WC predicts that Ta3Cr5 (Cmmm) has a mean density of states in a window of roughly ±0.2 eV centred on EF of 0.710 states/eV per atom.
DFT (PBEsol) gives LaRu2Si (Cmcm, orthorhombic) a mean density of states in a window of roughly ±0.2 eV centred on EF of 0.628 states/eV per atom.